Simulation summary

Si grain-boundary diffusion in fcc Al along the Σ5 (310)[001] symmetric tilt boundary by PBEsol (remark: the same calculation in r2SCAN missed its lab check) → segregation energy from its most stable site in bulk Al (negative if bound) -0.20 eV